DFT results

With B2GP-PLYP-D3(BJ)//ωB97X-D3(BJ), we obtain for dissociative electron capture by gaseous CH2FCH2F to form atomic hydrogen and CH2FCHF⁻ (a loose cluster of fragments) (parent molecule: 1,2-difluoroethane) (remark: not checked against measurements) a thermochemical onset at 0 K of 1.98 eV.
Calculations on the reaction MgI(NH2)(g) + e⁻ → MgI⁻(g) + NH2(g) with r2SCAN-D4//ωB97X-D3(BJ) (remark: not checked against measurements) yield a thermochemical onset at 0 K of 1.73 eV.